Computed values

Formula & Case & Theory & Remark & Lower limit of log10 of the uptake rate on Cu(111) over that on hydroxylated Si3N4 (150 °C) & Lower limit of log10 of the uptake rate on Cu(111) over that on hydroxylated Si3N4 (250 °C) & Lower limit of log10 of the uptake rate on Cu(111) over that on hydroxylated Si3N4 (350 °C) & Upper limit of log10 of the uptake rate on Cu(111) over that on hydroxylated Si3N4 (150 °C) & Upper limit of log10 of the uptake rate on Cu(111) over that on hydroxylated Si3N4 (250 °C) & Upper limit of log10 of the uptake rate on Cu(111) over that on hydroxylated Si3N4 (350 °C) \\
\hline
bare Cu(111) versus β-Si3N4(0001) with 6.0 OH and 6.0 NH per nm² & initial uptake of HfCl4 after the inhibitor (dimethylamino)trimethylsilane (100 Pa; a full layer wherever it stays), precursor at 10 Pa & transition-state theory on optB88-vdW//r2SCAN+rVV10 (no better than guessing on published processes) & r2SCAN+rVV10 missed its lab check on sticking probabilities; first steps on ideal surfaces, not a film's selectivity; the limits are for a further step that takes 1 s or no time; the slab has a lower form; this approach missed its lab check on selectivity; uptake on hydroxylated Si3N4 is rough & 7.7 & 4.1 & 1.7 & 15.7 & 13.7 & 12.2 \\